First-principles data

Q: What does PBEsol give for diffusion of the Ni self-interstitial along the Σ5 (210)[001] symmetric tilt grain boundary in fluorite NiSi2 (remark: not checked against measurements)?
A: The ΔE_seg (reference: same defect in bulk NiSi2, negative = segregation favored) is -2.39 eV.

Task: estimate the r²SCAN result for an O atom (bonded to 4 In at 2.04 to 2.35 Å) in amorphous In-Ga-Zn-O (In:Ga:Zn = 2:1:1) (pristine structure from quench run 6) (remark: such values missed their lab check; a learned potential made the glass).
Answer: C_Q(¹⁷O) -2.38 MHz and EFG asymmetry parameter η 0.14

Task: estimate the one-shot HSE06 on r2SCAN+rVV10 orbitals and geometries result for a substrate-free ultrathin film of anatase-type TiO2 (parent space group I41/amd, (100) orientation, 8 cation layers) ((2×1) surface cell of 72 Å², 7 HF adsorbed per side) (remark: this method missed its lab check; some molecules are loosely bound and turn easily; sensitive to the arrangement of H; the k-mesh can miss a band edge).
Answer: ionisation potential from the bulk valence band maximum averaged over the two faces 9.16 eV

Task: estimate the rev-vdW-DF2 on r2SCAN+rVV10 geometries result for the reaction Si-N + NH3 → Si-NH2 + H-N of one molecule with one Si-N bond in a-Hf2Si2O5N2 (lowest of all such bonds tested) (remark: the same calculation in r2SCAN+rVV10 missed its lab check on reaction energies; a learned potential made the glass; the search is unsure in glasses with a metal).
Answer: Δ_rE relative to the infinitely separated molecule and glass, negative if exoergic -1.19 eV

Task: estimate the ωB97M-V/C-PCM//B3LYP-D4 result for the aqueous cleavage of the Si-O bond of SiH-O at a corner of the cage Si4O6, whose other corners bear H (a cluster model of hydrogen silsesquioxane) by water (+3 explicit H2O, pure H2O, associative) (remark: this method missed its lab check).
Answer: ΔG of the reactant complex vs. separated reactants (25 °C) 31.0 kJ/mol, relative free energy ΔG of the adduct IM1 at 25 °C (separated reactants taken as zero) 27.7 kJ/mol, free energy of intermediate 2 (an adduct) with respect to the isolated reactants at 25 °C 65.6 kJ/mol and Gibbs free energy of the product complex relative to the separated reactants at 25 °C -53.0 kJ/mol

Q: What does HSE06 give for the Sn_{Al} defect in α-Al2O3 (R-3c) (charge state +1)?
A: The smallest eigenvalue of the on-site force-constant matrix of Sn is 31.4 eV/Å², the Sn self-force constant in the principal direction of intermediate stiffness is 38.5 eV/Å² and the Sn self-force constant along the stiffest principal axis is 38.5 eV/Å².

Q: What does r2SCAN+rVV10 give for a free-standing (110) film of 8 cation layers cut from polar orthorhombic (Pca21) Hf0.5Zr0.5O2 (polar axis c, Hf and Zr in alternate planes, at -1.5% biaxial strain, bare) (remark: not checked against measurements)?
A: The mean interplanar spacing of cation planes 1 and 2 over both film surfaces, indexed from each surface inwards is 1.345 Å, the mean interplanar spacing of cation planes 2 and 3 over both film surfaces, indexed from each surface inwards is 2.216 Å, the mean interplanar spacing of cation planes 3 and 4 over both film surfaces, indexed from each surface inwards is 1.528 Å and the mean interplanar spacing of cation planes 4 and 5 over both film surfaces, indexed from each surface inwards is 2.124 Å.

Q: What does r2SCAN + T-matrix and Boltzmann transport give for the Si_{i} defect in cubic BAs (charge state +2, free-carrier scattering neglected) (remark: this method missed its lab check on dopants that give free carriers)?
A: The 300 K lattice thermal conductivity at a defect density of 1E17 cm-3 is 1400 W m⁻¹ K⁻¹, the lattice thermal conductivity (LTC) with 1 × 10^18 defects/cm^3 at T = 300 K is 1070 W m⁻¹ K⁻¹, the k_L (300 K, defect conc. 1e19 cm⁻³) is 412 W m⁻¹ K⁻¹, the lattice thermal conductivity at 300 K for a defect concentration of 1 × 10²⁰ cm⁻³ is 134 W m⁻¹ K⁻¹ and the κ_L at 300 K with 1 × 10²¹ defects/cm³ is 63.8 W m⁻¹ K⁻¹.

Task: estimate the harmonic transition-state theory on rev-vdW-DF2 result for the bond-breaking step that turns adsorbed HCHO into adsorbed CH2 plus oxygen adatom on Ni/Si-terminated NiSi(111) (remark: this method missed its lab check on barriers).
Answer: log10 of the forward rate constant in s⁻¹ at 200 °C 5.5, log10 of the forward rate constant in s⁻¹ at 300 °C 6.8, log10 of the forward rate constant in s⁻¹ at 400 °C 7.8, log10 of the reverse rate constant in s⁻¹ at 300 °C, per site at unit coverages -2.7 and log10 of the reactive sticking coefficient at 300 °C 0.0

Q: What does ωB97X-D3(BJ) give for gaseous TeCl⁻ (singlet, anion of: tellurium monochloride)?
A: The Hirshfeld charge of the tellurium atom is -0.64 e and the Hirshfeld charge of the chlorine atom is -0.36 e.

Task: estimate the r²SCAN result for Mg on Hf's site next to Si on Hf's site in HfO2 (Pca21) (in its lowest form at each charge) (remark: its two charges lie on unlike sites or axes; not checked against measurements).
Answer: transition level ε(2−/3−) measured from the VBM 4.30 eV, pressure coefficient of the (-2/-3) charge transition level with respect to the valence band edge 55 meV/GPa and d(E_C − E_T)/dp, -2/-3 level -44 meV/GPa

Q: What does r2SCAN on HSE06 geometries give for a Sn_{Zn}-V_{Zn} pair in zincite (ZnO) (charge +1, spin 1/2, about C1 symmetry, nucleus: Sn with 5 O at 1.92 to 2.28 Å, part of the defect, 4.41 Å from the atom with the most spin) (remark: the isotropic part lacks core polarization)?
A: The ¹¹⁹Sn isotropic hyperfine parameter is 6.46 MHz and the axial component b of the tin-119 hyperfine tensor (A∥ = A_iso + 2b) is -0.21 MHz.

Task: estimate the r2SCAN ΔSCF on r2SCAN+rVV10 geometries result for an Al atom (bonded to H and 2 C, and to O of the surface) of intact adsorbed AlHMe2 on Si(100)-(2×1), with one OH and one H on each dimer, and every OH on the same side of the row (coverage 0.85 per nm²) (remark: its lab check passed, but had no case like this; its calibration, in a metal, may not carry over).
Answer: Al 2p3/2 binding energy (referenced to the vacuum level of the adsorbate-free surface, calibrated to one measured line) 77.13 eV

Task: estimate the r²SCAN result for an O atom (bonded to 3 Ga at 1.87 to 2.08 Å) in amorphous Ga2O3 (pristine structure from quench run 4) (remark: such values missed their lab check; a learned potential made the glass; the sign means little, as η is near 1).
Answer: C_Q(¹⁷O) -4.39 MHz and EFG asymmetry parameter η 0.90

Task: estimate the r2SCAN-D4//ωB97X-D3(BJ) result for the gas-phase ligand exchange Rh(C2H4)2Cp + Al(CH3)3 → Rh(C2H4)2(CH3) + Al(CH3)2Cp (remark: not checked against measurements).
Answer: enthalpy change at 298 K from the separated reactants to the singlet activated complex of step 1 of 2 64.7 kJ/mol

Q: What does r2SCAN+rVV10 give for the reaction MoCl5 → MoCl5* (between the inhibitors) at a full inhibitor layer of ethanol (bound by EtOH → C2H5O* + ½ H2; 6.7 per nm²) on clean tungsten (110) surface (A = 1.48 nm² per cell) (remark: not checked against measurements; the inhibitors move aside, over an unknown barrier)?
A: The reaction energy to the adsorbed products, relative to the separated reactants is -1.90 eV.

Q: What does RPBE//r2SCAN+rVV10 give for the etch step *NbCl + *Cl → NbCl2(g) (the Nb is an adatom, and takes Cl from the terrace) on (110) surface of niobium carrying 3.3 Cl per nm² on the terrace (surface area of 1.23 nm² per cell) (remark: not checked against measurements; its electronic state is in doubt; the open-shell product is less sure)?
A: The energy of reaction with the products at infinite separation is 3.65 eV.

Q: What does r2SCAN with HSE06 band edges give for Ga on Si's site in alpha-quartz SiO2 (P3221) (with the pure elements as reservoirs) (remark: not converged with the cell's size; not checked against measurements)?
A: The formation energy ΔE_f with the Fermi level at the center of the bandgap is 3.98 eV and the q minimizing the formation energy E_f(q) at E_F = E_g/2 above the VBM is -1 e.

Task: estimate the LAK with a full core hole on r2SCAN geometries result for an O atom (neighbours Zn at 1.96 Å (which has 4 O), In at 2.08 Å (4 O), In at 2.13 Å (5 O), In at 2.46 Å (5 O); 2.51 Å from the defect) at an O vacancy (charge +2; the missing O was bonded to 1 In, 1 Ga and 1 Zn; nearest metals Ga at 2.0 Å, Zn at 2.1 Å, In at 2.3 Å, Ga at 2.6 Å and Ga at 3.3 Å) in amorphous InGaZnO4 with a low mass density of 5.53 g cm⁻³ (remark: such values missed their lab check; a learned potential made the glass; includes a lasting rearrangement of the glass).
Answer: O K-edge XAS onset shift vs. the same atom in the defect-free structure -0.55 eV and change in oxygen K-edge X-ray absorption centroid energy from that of the same atom without the defect -0.35 eV

Task: estimate the r2SCAN-D4/SMD//B3LYP-D4 with no outer waters result for [Cu(H2O)4]⁺(aq) + CH3S⁻(aq) ⇌ [Cu(CH3S)(H2O)2](aq) + 2 H2O (ligand, in any protonation state: methanethiolate) (remark: the same calculation in ωB97M-V/SMD missed its lab check; the method's mean absolute error on like measurements is 8.8 log units).
Answer: log10 of the stability constant at 25 °C 23.8

Task: estimate the HSE06 result for the Ni_{i} defect in 2H-MoSe2 (remark: a lower state may be missing; this method missed its lab check on levels).
Answer: zero-phonon line for electron capture in charge state +1 0.84 eV, lattice relaxation energy for electron capture by the +1 charge state 0.16 eV, avg. phonon energy (e⁻ capture at q = +1) 26 meV, lower bound on the Huang–Rhys factor S for electron capture in charge state +1 6.1, classical electron capture barrier for charge state +1 0.73 eV and E_em (radiative e⁻ capture, initial charge +1) 0.68 eV

Task: estimate the RPBE result for an isolated Ir adatom on Ir(111) with 0.25 ML of Ti substituted into the surface layer (remark: the same calculation in r2SCAN+rVV10 missed its lab check on metal adatoms; the added element's arrangement is assumed).
Answer: energy of adsorption from the free atom (negative for stable adsorption) -5.342 eV

Task: estimate the r²SCAN result for interstitially incorporated Sr in amorphous Si3N4 (total cell charge +2, mean over cells of the lowest-energy site) (remark: this method missed its lab check; a learned potential made the glass; the guest binds to a flaw of the glass in some cells).
Answer: nearest-neighbor distance of Sr 2.45 Å

Q: What does ωB97M-V/SMD//B3LYP-D4 give for the intermediate in the aqueous oxidation of the Ge-Si bond of Ge(SiH3)(OH)2-SiH3 (a cluster model of SiGe) by H2SO5 (3 further explicit waters, etchant at 1 mol/L, its parts already together, multistep oxidation; at this point: adduct)?
A: The WBI of the Ge–Si bond to the leaving group is 0.94, the charge of the central Ge in Knizia's intrinsic atomic orbital scheme is 0.81 e and the IAO atomic charge on the departing Si atom is 0.46 e.